Calculated properties

- monoclinic HfO₂(-111) after chlorination, with terminal and bridging Cl densities of 2.3 and 6.9 per nm², one impact of a neutral 15 eV Ar atom, normally incident, offset 0.1 Å from the centre of the widest interatomic gap at the top, straight-line path 0.14 Å from the O 0.6 Å below the top and 1.89 Å from the Hf 0.1 Å below the top, T_s = 0 K, depth positive into the host from its highest atom, negative above: r2SCAN molecular dynamics (remark: the total energy wasn't well conserved; one trajectory, not a mean) E_kin of the slab at 309.3 fs 6.61 eV
- a-SiO₂ with 1.4 free OH/nm², one impact of a neutral 50 eV Ar atom, 75° off-normal incidence, trajectory 1.09 Å from O 0.7 Å beneath the top and 0.87 Å from Si 1.7 Å beneath the top, 0 K substrate, depths referenced to the uppermost host atom, positive downward, negative above it: r2SCAN molecular dynamics (remark: the total energy wasn't well conserved; one trajectory, not a mean; a learned potential made the glass) E_kin of the slab at 25.9 fs 0.01 eV, E_kin of the slab at 30.1 fs 0.01 eV, E_kin of the slab at 55.2 fs 0.03 eV, E_kin of the slab at 80.3 fs 0.03 eV, E_kin of the slab at 102.3 fs 7.45 eV, E_kin of the slab at 139 fs 10.77 eV
- β-Si3N4(0001) with 6.0 OH and 6.0 NH per nm², one impact of a neutral 50 eV Ar atom, incident along the normal, on a line that passes 1.51 Å from H 1.1 Å above the top and 0.44 Å from H 0.5 Å above the top, slab at 0 K, depths below the host's highest atom, negative above it: r2SCAN molecular dynamics (remark: one trajectory, not a mean) E_kin of the slab at 0.8 fs 0.00 eV, E_kin of the slab at 5 fs 0.00 eV, E_kin of the slab at 9.2 fs 0.01 eV, E_kin of the slab at 13.4 fs 0.61 eV, E_kin of the slab at 18.4 fs 7.36 eV, E_kin of the slab at 24.9 fs 20.24 eV
- bare (100) face of Si with tilted dimers in p(2×2) periodicity, one impact of a neutral 25 eV Ar atom, impact at θ_i = 30°, aimed 0.69 Å off the topmost Si and 1.27 Å off Si lying 1.4 Å below the top, slab held at 0 K, depths counted downward from the highest host atom, negative above it: r2SCAN molecular dynamics (remark: one trajectory, not a mean) E_kin of the slab at 51.6 fs 12.07 eV, E_kin of the slab at 80.2 fs 11.34 eV, E_kin of the slab at 143.5 fs 6.13 eV, E_kin of the slab at 212.5 fs 6.29 eV, E_kin of the slab at 260.5 fs 6.58 eV, E_kin of the slab at 302.5 fs 7.32 eV